Formula & Symmetry & System & Functional & Remark & ΔE$_{sub}$ [eV] \\
\hline
GeSb4S7 & P-3m1 & Ag substituting for Ge, 1 in 4 & r2SCAN+rVV10 & doubtful & 0.16 \\
Y$_{4}$CoCu$_{3}$ & Pmm2 & iron substituting for copper (site 3 of 3), substituted fraction x = 1/12 & r2SCAN+rVV10 & doubtful: it includes the strain energy of another functional's geometry & 1.53 \\
thortveitite-type scandium digermanate & - & rhenium substituting for germanium, substituted fraction x = 1/6 & MS0 & doubtful: it includes the strain energy of another functional's geometry & 4.19 \\
RhPt5 & P4/mmm & Cu substituting for Pt (site 3 of 3), 1 in 45 & SevenNet-0 (machine-learned potential) & - & -0.09 \\
Sn$_{3}$O$_{4}$ (tritin tetraoxide) & P2$_{1}$/c & sodium substituting for tin (3-fold site), substituted fraction x = 1/12 & MS-B86bl & doubtful: it includes the strain energy of another functional's geometry & 0.83 \\
Ge$_{4}$Si$_{5}$C$_{3}$ & P3m1 & bismuth substituting for germanium (site 1 of 4), substituted fraction x = 1/12 & LDA & - & 1.17 \\
L10 NiPt & P4/mmm & silver substituting for nickel, substituted fraction x = 1/16 & PBEsol & - & 0.85 \\
Cs$_{2}$TaBrI$_{5}$ & I4mm & sulfur substituting for bromine, substituted fraction x = 1/4 & r²SCAN & - & -0.14 \\
In2HfSe3 & P21/m & Zn substituting for In (6-fold site), 1 in 8 & HSE06 & doubtful: it includes the strain energy of another functional's geometry & 1.08 \\
γ-cupric molybdate & - & fluorine substituting for oxygen (site 6 of 12), substituted fraction x = 1/24 & r2SCAN+rVV10 & doubtful: it includes the strain energy of another functional's geometry & -1.00 \\
K$_{2}$SnZrSe$_{4}$ & P2/m & hafnium substituting for zirconium, substituted fraction x = 1/4 & HSE06 & - & 0.17 \\
beta-TeI & C2/m & Sb substituting for Te (5-fold site), 1 in 12 & HSE06+D3(BJ) & doubtful: it includes the strain energy of another functional's geometry & 0.33 \\
ordered BeGe$_{0.5}$Si$_{0.5}$P$_{2}$ & I-4 & antimony substituting for phosphorus, substituted fraction x = 1/16 & revTPSS & doubtful: it includes the strain energy of another functional's geometry & 1.40 \\
Cu3Au-type PdCu$_{3}$ & - & bismuth substituting for palladium, substituted fraction x = 1/8 & AM05 & doubtful: it includes the strain energy of another functional's geometry & 1.24 \\
Pd8Zn2P & P4/mmm & Al substituting for Zn, 1 in 8 & r²SCAN & - & -1.23 \\
Ca$_{3}$RhZn$_{3}$ & P-1 & aluminum substituting for zinc (3-fold site), substituted fraction x = 1/12 & PBEsol & - & -0.56 \\
HfCrSi & Pnma & tantalum substituting for hafnium, substituted fraction x = 1/8 & LDA & doubtful: it includes the strain energy of another functional's geometry & 0.49 \\
Ta$_{2}$Co & I4/mcm & germanium substituting for cobalt, substituted fraction x = 1/8 & r²SCAN & - & -0.57 \\
La$_{2}$Ir$_{3}$AgSb$_{4}$ & C222 & gallium substituting for antimony (site 3 of 3), substituted fraction x = 1/12 & HSE06 & doubtful: it includes the strain energy of another functional's geometry & 0.45 \\
Cu$_{2}$CdSiS$_{2}$Se$_{2}$ & Fmm2 & iodine substituting for selenium, substituted fraction x = 1/8 & HSE06 & - & 2.32 \\
Sc2GeTe & R3m & Sb substituting for Te, 1 in 7 & r²SCAN & - & 1.11 \\
Ni3Ga2Al & P-3m1 & Zn substituting for Ga, 1 in 12 & AM05 & doubtful: it includes the strain energy of another functional's geometry & 0.28 \\
B1 silver monobromide & - & oxygen substituting for bromine, substituted fraction x = 1/16 & PBEsol & - & 1.37 \\
LaSnO & P4/nmm & carbon substituting for oxygen, substituted fraction x = 1/8 & PBEsol & - & 8.05 \\
Ag3CuAl3 & I4mm & Pb substituting for Ag (next to 4 Ag, 5 Al and 4 Cu), 1 in 15 & r2SCAN+rVV10 & - & 1.62 \\
ordered MoS$_{0.5}$Se$_{0.75}$Te$_{0.75}$ & P1 & bromine substituting for tellurium (site 3 of 3), substituted fraction x = 1/6 & r2SCAN+D3(BJ) & - & 0.39 \\
famatinite-type Cu$_{3}$SbSe$_{4}$ & - & silicon substituting for copper (site 2 of 2), substituted fraction x = 1/24 & PBEsol & - & 0.34 \\
Mg$_{3}$TaIr$_{4}$ & P4/mmm & platinum substituting for iridium, substituted fraction x = 1/16 & HSE06 & doubtful: it includes the strain energy of another functional's geometry & -0.44 \\
Tl$_{2}$GeSe$_{3}$ & P-1 & boron substituting for germanium, substituted fraction x = 1/6 & PBEsol & - & 0.95 \\
GaSiTe4 & I-4 & Ge substituting for Ga, 1 in 8 & MS-PBEl & doubtful: it includes the strain energy of another functional's geometry & 0.29 \\
Hf3Zr2C3N2 & Cm & P substituting for C (site 3 of 3), 1 in 9 & SOGGA & - & 0.83 \\
MnSe (manganese monoselenide) & Amm2 & antimony substituting for selenium (5-fold site), substituted fraction x = 1/12 & LDA & doubtful: it includes the strain energy of another functional's geometry & 1.88 \\